DFT results

With DFT-PBEsol, we obtain for ScMg4Na (F-43m) a formation energy of 0.1 eV/atom.